Computed values

Q: What does r2SCAN meta-GGA give for rhombohedral Co4Fe3V (space group R-3m)?
A: The energy above competing phases is 32 meV/atom.